{"compound": "C13H15ClN2O", "space_group": "P21", "method": "HSE06", "calculated band gap [eV]": 3.47}
{"compound": "Ca2HNaO9Si3", "space_group": "#2", "method": "r2SCAN shifted to the HSE06 gap", "onset of direct absorption at 1 per μm [eV]": 7.33, "calculated onset above band gap [eV]": 0.57, "onset of direct absorption at 10 per μm [eV]": 8.30, "direct absorption at 589 nm [per μm]": 0.00, "efficiency of an ideal solar cell 0.5 μm thick by direct absorption [%]": 0.0}
{"compound": "SbSn3Y2", "space_group": "#141", "method": "r2SCAN", "resistivity times mean free path along worst axis [×10⁻¹⁶ Ω m²]": 39.7}
{"compound": "Pd7Sb2SnTe2", "space_group": "#139", "method": "HSE06", "calculated band gap with spin-orbit coupling [eV]": 0.00}
{"compound": "Y2Ga2Al", "space_group": "Immm", "method": "r2SCAN", "states at the Fermi level per eV per atom of its element (Y 4d)": 0.91, "states at the Fermi level per eV per atom of its element (Ga 4s)": 0.033, "states at the Fermi level per eV per atom of its element (Ga 4p)": 0.40, "states at the Fermi level per eV per atom of its element (Al 3p)": 0.18}
{"compound": "FeLi2O7P2", "space_group": "#4", "method": "r2SCAN+U", "energy above hull [meV/atom]": 13, "density [g/cm³]": 2.92}
{"compound": "MgZr4", "space_group": "#87", "method": "r2SCAN", "mean Bader basin volume (Mg) [Å³]": 7.3, "mean Bader basin volume (Zr) [Å³]": 26.7}
{"compound": "NaBaVF6", "space_group": "P312", "method": "r2SCAN+U", "net moment [μB per atom]": 0.22}
{"compound": "S3Ta", "space_group": "#11", "method": "r2SCAN+rVV10", "interband ε2 (0.5 eV)": 13, "interband ε2 (0.75 eV)": 4.2, "interband ε2 (1 eV)": 2.1, "interband ε2 (1.25 eV)": 2.3, "interband ε2 (1.5 eV)": 3.8, "interband ε2 (2 eV)": 5.1}
{"compound": "ErYMgS4", "space_group": "Imma", "method": "HSE06", "remark": "4f levels left out", "calculated band gap [eV]": 2.78}
{"compound": "Au3GaIn2", "space_group": "#15", "method": "r2SCAN", "mean Bader charge (Au) [e]": -0.74, "mean Bader charge (In) [e]": 0.78, "mean Bader charge (Ga) [e]": 0.65}
{"compound": "Ca2Cl8PbSr", "space_group": "#10", "method": "r2SCAN shifted to the HSE06 gap+SOC", "refractive index at 589 nm (at 25° from c)": 1.79, "refractive index at 589 nm (at 24° from a)": 1.80, "refractive index at 589 nm (along b)": 1.82}
{"compound": "Nb5Ta7", "space_group": "#65", "method": "r2SCAN", "electrons per atom (filled shells, Ta 5d)": 4.0, "band centre from the Fermi level (filled shells, Ta 5d) [eV]": -1.70, "electrons per atom (filled shells, Nb 4d)": 4.3, "band centre from the Fermi level (filled shells, Nb 4d) [eV]": -1.66}
{"compound": "Bi2SbSe3Y6", "space_group": "#12", "method": "r2SCAN+rVV10", "interband ε2 (0.5 eV)": 20, "interband ε2 (0.75 eV)": 11, "interband ε2 (1 eV)": 5.5, "interband ε2 (1.25 eV)": 5.7, "interband ε2 (1.5 eV)": 5.4, "interband ε2 (2 eV)": 6.4}
{"compound": "Al2PtZr2", "space_group": "#127", "method": "r2SCAN", "states at the Fermi level [per eV per atom]": 0.32}
{"compound": "Pd6ZnAs2", "space_group": "C2/m", "method": "r2SCAN", "absorption of a small sphere in water (400 to 700 nm) [μm²/μm³]": 21, "absorption of a small sphere in water (700 to 1350 nm) [μm²/μm³]": 4.5}
{"compound": "Sr2PtInO6", "space_group": "P21/c", "method": "r2SCAN", "site moments (Pt) [μB]": 0.32}
{"compound": "C6H14Cl3N2NaO8", "space_group": "#2", "method": "r2SCAN+rVV10", "electron mass (along [110]) [m_e]": 3.4, "electron mass (at 16° from [1−10]) [m_e]": 6.1}
{"compound": "Ca2Cu3Mg2", "space_group": "#12", "method": "r2SCAN", "plasma frequency [eV]": 4.36, "rms Fermi velocity [×10⁵ m/s]": 5.73, "resistivity times mean free path [×10⁻¹⁶ Ω m²]": 15.9, "lowest plasma frequency [eV]": 3.51, "highest plasma frequency [eV]": 5.08, "resistivity times mean free path along best axis [×10⁻¹⁶ Ω m²]": 12.5}
{"compound": "Br2K5O4Sb", "space_group": "#38", "method": "r2SCAN+rVV10", "electron density of states mass [m_e]": 0.57, "effective density of conduction states at 300 K [per cm³]": 1.1e+19, "distance to the next conduction band [eV]": 2.39, "hole mass [m_e]": 4.7, "hole density of states mass [m_e]": 6.0, "effective density of valence states at 300 K [per cm³]": 3.6e+20}
{"compound": "CuF5Na2", "space_group": "#44", "method": "r2SCAN", "energy of formation [eV per atom]": -2.33}
{"compound": "Rb2PaTe3O12", "space_group": "R-3m", "method": "r2SCAN", "colour CIELAB (L*)": 36, "colour CIELAB (a*)": 0.00, "colour CIELAB (b*)": -9, "colour CIELAB (C*)": 9}
{"compound": "Ca3IrLa", "space_group": "#12", "method": "r2SCAN", "wavelength (dip in reflectance) [nm]": 470, "reflectance (dip in reflectance) [%]": 34}
{"compound": "As4HfNi2Pd2Ti2", "space_group": "#6", "method": "r2SCAN", "nearest neighbours (Ni–As) [Å]": 2.32, "nearest neighbours (Pd–As) [Å]": 2.43, "nearest neighbours (Hf–As) [Å]": 2.58, "nearest neighbours (Ti–As) [Å]": 2.59}
{"compound": "BaF6Ir", "space_group": "#148", "method": "r2SCAN shifted to the HSE06 gap", "calculated onset above band gap [eV]": 0.14, "onset of direct absorption at 10 per μm [eV]": 2.22, "direct absorption at 589 nm [per μm]": 0.00, "efficiency of an ideal solar cell 0.5 μm thick by direct absorption [%]": 3.9}
{"compound": "CaGe2Zn3", "space_group": "#12", "method": "r2SCAN", "interband ε2 (3 eV)": 25, "interband ε2 (5 eV)": 6.9}
{"compound": "Co3MgNiO8", "space_group": "#166", "method": "r2SCAN+U", "other spins edge below the valence band top [eV]": 0.29, "other spins edge above the conduction band bottom [eV]": 0.14}
{"compound": "Br6MnTc", "space_group": "#162", "method": "HSE06", "calculated band gap [eV]": 2.22}
{"compound": "Ag2In2LaMg", "space_group": "#164", "method": "r2SCAN", "energy of formation [eV per atom]": -0.37}
{"compound": "Lu2NiSn6", "space_group": "#65", "method": "r2SCAN", "mean Bader charge (Lu) [e]": 1.49, "mean Bader charge (Ni) [e]": -0.53, "mean Bader charge (Sn) [e]": -0.41}
{"compound": "AsLa6P3S2", "space_group": "#12", "method": "r2SCAN+rVV10", "unscreened plasma energy of free electrons [eV]": 3.71, "least unscreened plasma energy over polarisations [eV]": 3.65, "lowest plasmon [eV]": 1.25, "width of clear window above plasmon [eV]": 0.36, "sunlight absorbed by an opaque piece [%]": 64, "daylight through a 10 nm film [%]": 57}
{"compound": "Rh2SiY2", "space_group": "#15", "method": "r2SCAN", "plasma frequency [eV]": 2.93, "rms Fermi velocity [×10⁵ m/s]": 3.14, "resistivity times mean free path [×10⁻¹⁶ Ω m²]": 19.5, "lowest plasma frequency [eV]": 2.08, "highest plasma frequency [eV]": 3.80, "resistivity times mean free path along best axis [×10⁻¹⁶ Ω m²]": 12.8}